KBa2MnCl8 (space group P-1, #2) | r2SCAN+U+rVV10 | calculated minimum direct energy gap: 1.07 eV
TlGeF5 (space group C2/c) | DFT-r2SCAN | calculated minimum direct energy gap: 4.94 eV | calculated Eg (with SOC): 4.81 eV
IrIn2SnBr (space group P4/mmm) | DFT-HSE06 | calculated minimum direct energy gap: 0.27 eV | calculated Eg (with SOC): 0.36 eV | calculated min. direct gap (incl. SOC): 0.36 eV
K2U3Te4O18 (space group P-1, #2) | DFT-r2SCAN | calculated minimum direct energy gap: 2.22 eV | calculated Eg (with SOC): 1.85 eV
BiPaO4 (space group I41/amd) | DFT-HSE06 | calculated minimum direct energy gap: 3.70 eV | calculated Eg (with SOC): 3.32 eV | calculated min. direct gap (incl. SOC): 3.46 eV
C2H8Ag2ClN5O3S2 (space group P-1, #2) | DFT-HSE06 | calculated minimum direct energy gap: 3.73 eV | calculated Eg (with SOC): 3.71 eV
ScPuO3 (space group Pnma, #62) | DFT-r2SCAN | calculated minimum direct energy gap: 0.54 eV | calculated Eg (with SOC): 0.43 eV
K2ZnSnF6 (space group R-3) | DFT-HSE06 | calculated minimum direct energy gap: 4.91 eV | calculated Eg (with SOC): 4.34 eV | calculated min. direct gap (incl. SOC): 4.88 eV
Cs2LiScCl6 (space group Fm-3m, #225) | DFT-HSE06 | calculated minimum direct energy gap: 5.38 eV | calculated Eg (with SOC): 5.35 eV
SrMnCr2O8 (space group P-3m1) | DFT-HSE06 | calculated minimum direct energy gap: 2.66 eV
MnAlO(PO4) (space group P2_1/c, #14) | DFT-HSE06 | calculated minimum direct energy gap: 4.85 eV
YAlS3 (space group R-3) | DFT-r2SCAN | calculated minimum direct energy gap: 2.61 eV
K2BaOsO5 (space group Immm, #71) | DFT-HSE06 | calculated minimum direct energy gap: 1.44 eV
In2(N2H6)F8·2H2O (space group P-1, #2) | DFT-HSE06 | calculated minimum direct energy gap: 7.26 eV | calculated Eg (with SOC): 7.20 eV
C17H16N2O4S (space group P-1, #2) | DFT-HSE06 | calculated minimum direct energy gap: 2.82 eV | calculated Eg (with SOC): 2.79 eV
Li2HfTiRh2Sn2 (space group P-4m2) | DFT-HSE06 | calculated minimum direct energy gap: 1.81 eV | calculated Eg (with SOC): 1.59 eV | calculated min. direct gap (incl. SOC): 1.75 eV